orthorhombic ZrK2O3 [#65] by DFT-HSE06 => calculated density 3.735 g/cc, mean nearest-neighbour (NN) spacing 2.241 angstrom, lattice parameter a 4.554 angstrom, unit-cell edge length b 12.98 angstrom, lattice parameter c 3.270 angstrom, ⟨d⟩ from the K site to its 5 NNs 2.645 angstrom [lab value: ZrK2O3 (Pnma): density 3.3 g/cm³ (single crystal, X-ray density, X-ray diffraction)]
orthorhombic Ga2In2AsSb3 [#25], -1% biaxial strain parallel to (100) by DFT-r2SCAN => lattice parameter a 4.424 angstrom, unit-cell edge length b 4.372 angstrom, lattice parameter c 12.38 angstrom, calculated density 5.612 g/cc, mean nearest-neighbour (NN) spacing 2.644 angstrom, min. Ga–1NN distance 2.555 angstrom
rhombohedral YIn2Sc2N5 [#160] by DFT-r2SCAN => volume 12.5 A^3/atom
rhombohedral Al2In2Sc3N7 [#166], -1% biaxial strain parallel to (0001) by DFT-HSE06 => calculated minimum direct band gap 2.234 eV, elastic strain energy 3.633 meV/atom, mean in-plane normal stress in the tension-positive convention -5.506 GPa
hexagonal Al3IrTa2 [#194] by SevenNet-l3i5 (machine-learned potential) => formation energy -0.61 eV/atom
orthorhombic NiLaCa [#63] by BEEF-vdW => formation energy -0.24 eV/atom
orthorhombic AgCuNi2C8N8 [#38] by PBEsol+SOC => maximum on-site orbital magnetic moment (absolute value) 0.030 μB
cubic InB3N4 [#215], at 3 gigapascals by DFT-r2SCAN (remark: without LO-TO splitting) => top zone-centre optical mode 1027 1/cm
rhombohedral Ga2In5AsSb6 [#160] by PET-OMAD-S (machine-learned potential) => G_Hill 21.78 GPa, modulus of elasticity (Hill average) 56.27 GPa, elastic stiffness constant C11 77.47 GPa, elastic stiffness constant C12 28.64 GPa, elastic stiffness constant C13 27.52 GPa, elastic stiffness constant C33 82.97 GPa
trigonal Zr2C [#164] by DFT-PBEsol => volume 16.9 A^3/atom
rhombohedral AgSrBaGe [#160] by DFT-PBEsol => volume 37.3 A^3/atom
tetragonal TaAsP [#129] by DFT-HSE06 => density of states within about 0.2 eV of the Fermi energy 0.309 states/eV per atom
tetragonal Cd4CsAs3 [#123] by DFT-PBEsol => elastic stiffness constant C33 37.54 GPa, elastic stiffness constant C44 12.88 GPa, ν_H 0.266, polycrystalline longitudinal sound velocity 2.904 km s⁻¹, v_t (polycrystal) 1.640 km s⁻¹, θ_D^el 181.3 K
trigonal K3ClBr2 [#164], at 1.5 gigapascals by DFT-PBEsol (remark: without LO-TO splitting) => top zone-centre optical mode 182 1/cm
Hf2V2C3N [Pmmm] by DFT-r2SCAN => volume 10.8 A^3/atom
Sc2PdAu [Fm-3m] by PBEsol+SOC => density of states within about 0.2 eV of the Fermi energy 0.752 states/eV per atom
orthorhombic Ga3InPAs3 [#38] by DFT-r2SCAN => formation energy -0.41 eV/atom
trigonal AlGa3P2As2 [#156], ε_[1-100] = +0.8%, uniaxial by DFT-r2SCAN => lowest zone-centre optic mode frequency (negative when imaginary) 53.75 1/cm, relative permittivity ε_r (electronic contribution, averaged over directions) 9.519, long-wavelength index of refraction (isotropic average) 3.085
trigonal Ga2Au2ScSr [#164] by HISS => volume 21.7 A^3/atom
tetragonal Al3Co2Ag [#123] by MS2 (remark: doubtful: it includes the strain energy of another functional's geometry) => formation energy -0.45 eV/atom
trigonal Ti2W3NbC3 [#156] by DFT-PBEsol => formation energy -0.43 eV/atom
monoclinic Mg2C3 [#12], +3% biaxial strain parallel to (100) by HISS (remark: without LO-TO splitting) => top zone-centre optical mode 1763 1/cm
tetragonal Ni3Rh [#139] by DFT-PBEsol => bulk modulus B_0 237 GPa
rhombohedral AgBC4PN3 [#160] by DFT-HSE06 => calculated VBM–CBM gap 4.96 eV